| Crystal | Space group | Theory | Remark | Energy of mixing from MgSe and MgS in the R3m structure [meV/atom] |
|---|---|---|---|---|
| Mg6SeS5 | Pm | r²SCAN+rVV10 | doubtful: it includes the strain energy of another functional's geometry | 4.672 |